Calculated properties

At the PET-OMAD-S+D3(BJ) (machine-learned potential) level, Ca4P2ClBr (space group P2/m) shows a cell volume per atom of 24.0 Å³/atom.

According to GGA-PBEsol, InAlGa2N3As (space group Pm) has a cell volume per atom of 14.6 Å³/atom.